Computed values

Calculations on L12 NbRu3 with hybrid DFT (HSE06) yield a density of states N(E) averaged over approximately E_F ± 0.4 eV of 0.845 states/eV per atom. With r²SCAN+SOC, we obtain for Ga replacing B in CaNi4B (space group P6/mmm) (site fraction 1/6) a density of states N(E) averaged over approximately E_F ± 0.4 eV of 0.838 states/eV per atom. With HISS, we obtain for a neutral vacancy on the Te sublattice (site 3 of 3) in ordered HfSe1.4Te0.6 (space group P3m1) (supercell of 45 atoms) a density of states N(E) averaged over approximately E_F ± 0.4 eV of 0.236 states/eV per atom. With mBEEF, we obtain for Al replacing Co in ZrNbCoSi2 (space group I-4m2) (site fraction 1/5) a density of states N(E) averaged over approximately E_F ± 0.4 eV of 0.573 states/eV per atom, a spin polarisation in the vicinity of the Fermi level of -2.35 %, a total spin moment per cell of 8.996 μB and a highest spin moment of any atom of 1.583 μB.